Simulation summary

formula & space group & system & theory & result \\
\hline
ZnSr2TeS5 & Cmc21, no. 36 & - & r²SCAN & largest electrons' part of the Pockels coefficient 4.24 pm/V \\
GeSi2As3 & C2/m & at 300 K & r2SCAN+rVV10 & lattice thermal conductivity within one 100 nm grain (a) 2.5 W/(m K); lattice thermal conductivity within one 100 nm grain (b) 19 W/(m K); lattice thermal conductivity within one 100 nm grain (c) 3.7 W/(m K) \\
Hg3(BO3)2 & R-3c & at 300 K & r2SCAN+rVV10 & lattice thermal conductivity within one 100 nm grain (a) 2.0 W/(m K); lattice thermal conductivity within one 100 nm grain (b) 2.0 W/(m K); lattice thermal conductivity within one 100 nm grain (c) 1.1 W/(m K) \\
lanthanum telluride (LaTe2) & Pma2, no. 28 & - & HSE06+SOC & undoped Seebeck coefficient (300 K) 131 μV/K; undoped Seebeck coefficient (600 K) 106 μV/K; undoped Seebeck coefficient (900 K) 94 μV/K \\
ZnBeGe2N4 & I-4 & holes & r2SCAN+SOC & highest power factor over relaxation time (300 K) 20 ×10¹⁰ W/(m K² s); highest power factor over relaxation time (600 K) 62 ×10¹⁰ W/(m K² s); highest power factor over relaxation time (900 K) 99 ×10¹⁰ W/(m K² s) \\
Ti2FePdSb2 & I-42d & - & r²SCAN & mean phonon frequency (Ti) 218 cm-1; mean phonon frequency (Fe) 230 cm-1; mean phonon frequency (Pd) 159 cm-1; mean phonon frequency (Sb) 152 cm-1 \\
yttrium hafnium nitride (Y3HfN4) & Cmmm, no. 65 & - & r²SCAN & electron phonon coupling lambda 0.33; three lowest branches share of lambda 14 %; superconducting temperature 0.10 K; superconducting temperature anisotropic 0.36 K; superconducting temperature by McMillan's formula 0.12 K; superconducting temperature by Allen and Dynes formula 0.12 K \\
indium iridium vanadium oxide (In7IrVO8) & F-43m, no. 216 & - & r2SCAN+U and HSE06 & elastic constant (C11) 235 GPa; elastic constant (C12) 81.0 GPa; elastic constant (C44) 36.4 GPa \\